Compound  Space group  System  Method  Result
Sn3CuO4  -  sheet  r2SCAN  lattice constant a 3.903 Å; lattice constant b 7.292 Å; height between the outermost atoms 2.409 Å
Al5CuZr2  Pbam  substitutional hafnium impurity at the zirconium site, 1 in 8  r2SCAN  lattice constant a 5.716 Å; lattice constant b 11.38 Å; lattice constant c 4.061 Å; mean distance from the doped site to its 12 nearest neighbours 2.850 Å; change in volume per atom -0.276 %
PdF4 (palladium tetrafluoride)  I41md  -  HSE06  lattice constant a 6.586 Å; lattice constant c 6.006 Å; density 4.651 g/cm³; mean distance to the nearest neighbour 1.870 Å; mean distance from Pd to its 6 nearest neighbours 1.931 Å
RhBa4O6  I4/mmm  -  r2SCAN  lattice constant a 3.983 Å; lattice constant c 24.24 Å